compound & symmetry & case & theory & remark & result \\
\hline
thortveitite-type In2Ge2O7 & C2/m & Be substituting for In, 1 in 6 & r2SCAN & - & substitution energy E$_{sub}$ 1.53 eV \\
TiCo$_2$Al$_2$ & R3m & point defect $\mathrm{Au_{Co}}$ (next to 6 Al and 6 Co), substitution level 1/14 & PBEsol & - & substitution energy E$_{sub}$ -0.11 eV \\
Hf$_2$TiNbSi$_8$ & Pm & point defect $\mathrm{V_{Si}}^{0}$ (site 4 of 8), 24-atom cell, μ$_i$ = μ$_i$(pure element) & r2SCAN & - & E$_f$ 1.06 eV \\
InGa5AlSb7 & Cm & close pair & CAM-B3LYP+SOC & doubtful: it includes the strain energy of another functional's geometry & pair association energy (negative favors association) -0.024 eV \\